Calculated properties

| compound | system | method | net spin within the atom's Voronoi cell [electrons] |
|---|---|---|---|
| m-HfO₂ | Ca–N complex (CaHf–NO), charge -2, spin 1/2, on the O site with 4 Hf at a mean 2.20 Å, about C1 symmetry, nucleus: Hf with 6 O at 2.08 to 2.24 Å and 1 N at 2.19 Å, 2.19 Å from the atom with the most spin | PBEsol on HSE06 geometries | -0.006 |